| Compound | Symmetry | System | Method | E_surf [J/m^2] |
|---|---|---|---|---|
| Zr3Zn17 | Im-3 | (110) surface | r2SCAN meta-GGA | 1.31 |
| InAlCl4 | P212121, orthorhombic | (001)-oriented surface | r2SCAN meta-GGA | 0.08 |